1. Rb₄AmO₄ (space group C2/m): r²SCAN Drude plasma frequency 0.20 eV, Fermi velocity v_F (rms) 1.31 ×10⁵ m/s, lowest free-carrier plasma energy 0.10 eV, plasma frequency along the direction where it is highest 0.32 eV, product of bulk resistivity and mean free path (ρ_0λ) along the optimal axis 764 ×10⁻¹⁶ Ω m², spin polarization P of the electric current 81 %
2. NiRuZnSn (space group F4̄3m): r²SCAN Drude plasma frequency 5.04 eV, Fermi velocity v_F (rms) 5.59 ×10⁵ m/s, ρ_0λ product 12.6 ×10⁻¹⁶ Ω m²
3. V₂CuGa (space group Pmmm): r²SCAN Drude plasma frequency 3.71 eV, Fermi velocity v_F (rms) 3.94 ×10⁵ m/s, ρ_0λ product 14.9 ×10⁻¹⁶ Ω m², lowest free-carrier plasma energy 2.97 eV, plasma frequency along the direction where it is highest 4.13 eV, product of bulk resistivity and mean free path (ρ_0λ) along the optimal axis 12.6 ×10⁻¹⁶ Ω m²
4. Ba₂RhZn₄ (space group I4/mmm): r²SCAN Drude plasma frequency 2.48 eV, Fermi velocity v_F (rms) 3.28 ×10⁵ m/s, ρ_0λ product 28.8 ×10⁻¹⁶ Ω m², lowest free-carrier plasma energy 2.31 eV, plasma frequency along the direction where it is highest 2.78 eV, product of bulk resistivity and mean free path (ρ_0λ) along the optimal axis 26.7 ×10⁻¹⁶ Ω m²
5. TiPdAgIn (space group F4̄3m): r²SCAN Drude plasma frequency 3.32 eV, Fermi velocity v_F (rms) 3.84 ×10⁵ m/s, ρ_0λ product 17.5 ×10⁻¹⁶ Ω m²
6. Rb₃Tl₂O₄ (space group C2/c): r²SCAN Drude plasma frequency 1.94 eV, Fermi velocity v_F (rms) 4.17 ×10⁵ m/s, ρ_0λ product 55.3 ×10⁻¹⁶ Ω m², lowest free-carrier plasma energy 0.66 eV, plasma frequency along the direction where it is highest 2.42 eV, product of bulk resistivity and mean free path (ρ_0λ) along the optimal axis 36.3 ×10⁻¹⁶ Ω m²
7. Mg₃Zn₂In (space group P4/mmm): r²SCAN Drude plasma frequency 8.63 eV, Fermi velocity v_F (rms) 13.2 ×10⁵ m/s, ρ_0λ product 9.24 ×10⁻¹⁶ Ω m², lowest free-carrier plasma energy 8.58 eV, plasma frequency along the direction where it is highest 8.72 eV, product of bulk resistivity and mean free path (ρ_0λ) along the optimal axis 8.89 ×10⁻¹⁶ Ω m²
8. Rh₅Zn₆Ga (space group Immm): r²SCAN Drude plasma frequency 4.23 eV, Fermi velocity v_F (rms) 6.37 ×10⁵ m/s, ρ_0λ product 19.1 ×10⁻¹⁶ Ω m², lowest free-carrier plasma energy 3.54 eV, plasma frequency along the direction where it is highest 4.93 eV, product of bulk resistivity and mean free path (ρ_0λ) along the optimal axis 15.1 ×10⁻¹⁶ Ω m²
9. VPd₂Pt (space group P2₁/m): r²SCAN Drude plasma frequency 3.14 eV, Fermi velocity v_F (rms) 2.81 ×10⁵ m/s, ρ_0λ product 15.7 ×10⁻¹⁶ Ω m², lowest free-carrier plasma energy 2.24 eV, plasma frequency along the direction where it is highest 4.04 eV, product of bulk resistivity and mean free path (ρ_0λ) along the optimal axis 10.7 ×10⁻¹⁶ Ω m²
10. Zr₃Ni₃Zn (space group Cmcm): r²SCAN Drude plasma frequency 3.09 eV, Fermi velocity v_F (rms) 2.56 ×10⁵ m/s, ρ_0λ product 14.6 ×10⁻¹⁶ Ω m², lowest free-carrier plasma energy 2.11 eV, plasma frequency along the direction where it is highest 4.38 eV, product of bulk resistivity and mean free path (ρ_0λ) along the optimal axis 8.09 ×10⁻¹⁶ Ω m²
11. BaMg9Al3 (space group C2/m): r²SCAN Drude plasma frequency 4.37 eV, Fermi velocity v_F (rms) 7.31 ×10⁵ m/s, ρ_0λ product 20.1 ×10⁻¹⁶ Ω m², lowest free-carrier plasma energy 3.55 eV, plasma frequency along the direction where it is highest 5.46 eV, product of bulk resistivity and mean free path (ρ_0λ) along the optimal axis 14.4 ×10⁻¹⁶ Ω m²
12. MgPt₆Zn (space group P4/mmm): r²SCAN Drude plasma frequency 6.04 eV, Fermi velocity v_F (rms) 4.67 ×10⁵ m/s, ρ_0λ product 7.12 ×10⁻¹⁶ Ω m²